Simulation summary

According to r2SCAN, the hcp Ru(0001) / 12 atomic planes of O-terminated rutile RuO2(100) / hcp Ru(0001) junction (listed from the bottom up, matched at 12:5:12 surface cells, strained by up to 3%, close-packed rows parallel) (remark: an idealized interface; a layer is distorted or partly rebuilt; a lower structure may exist) has an upper-interface interlayer spacing, RuO2–Ru of 1.52 Å, a smallest oxygen-ruthenium distance between the RuO2 and the upper Ru of 1.99 Å and a shortest Ru-Ru distance (between the RuO2 and the upper Ru) of 2.46 Å. According to r2SCAN + transition-state theory, interstitial H in amorphous Ga-Zn oxide (Ga:Zn = 1:5) (150-atom sample no. 6) (remark: a learned potential made the glass; the activation energy is too high, to judge by measurements) has a log10 D (cm²/s) at 100 °C, q = +1 of -19.3, a log10 D (cm²/s) at 200 °C, q = +1 of -15.6, a log10 D (cm²/s) at 300 °C, q = +1 of -13.2 and a log10 D (cm²/s) at 400 °C, q = +1 of -11.4.